{"formula": "a-SiO2 with an OH site density of 4.1 sites/nm²", "case": "Mo(CO)6 adsorbed on a full inhibitor layer of butylphosphonic acid (bound by BuPO3H2 + OH* → PC4H10O3* + H2O; 3.4 per nm²), 1.45 nm² periodic slab, gas held at 10 Pa", "xc": "transition-state theory on r2SCAN+rVV10", "remark": "not checked against measurements; one patch of a glass that a learned potential made; the slab has a lower form; with estimated vibrations", "log₁₀ of the equilibrium fractional surface coverage of the undissociated molecule at 250 °C, reactions excluded": -6.5}
{"formula": "β-Si3N4(0001) with 6.0 Si-H and 6.0 NH per nm²", "case": "HfCl4 adsorbed, 1.50 nm² cell, gas at 10 Pa", "xc": "transition-state theory on r2SCAN+rVV10", "remark": "not checked against measurements", "log₁₀ of the equilibrium fractional surface coverage of the undissociated molecule at 250 °C, reactions excluded": -6.8}
{"formula": "bare Ru(0001) surface", "case": "bis(ethylcyclopentadienyl)ruthenium adsorbed on a full inhibitor layer of 1,3-dimethylimidazol-2-ylidene (bound by IMe → C5H7N2* + ½ H2; 3.8 per nm²), less one molecule per cell,, 1.57 nm² periodic slab, gas held at 10 Pa", "xc": "transition-state theory on optB88-vdW//r2SCAN+rVV10", "remark": "not checked against measurements; with estimated vibrations", "log₁₀ of the equilibrium fractional surface coverage of the undissociated molecule at 250 °C, reactions excluded": -3.7}
{"formula": "bare W(110) surface", "case": "dichlorobis(cyclopentadienyl)hafnium adsorbed on a full inhibitor layer of bis(dimethylamino)dimethylsilane (bound by SiMe2(NMe2)2 → SiC4H12N* + C2H6N*; 1.3 per nm²), less one molecule per cell,, 1.48 nm² periodic slab, gas held at 10 Pa", "xc": "transition-state theory on rev-vdW-DF2//r2SCAN+rVV10", "remark": "not checked against measurements; with estimated vibrations", "log₁₀ of the equilibrium fractional surface coverage of the undissociated molecule at 250 °C, reactions excluded": 0.0}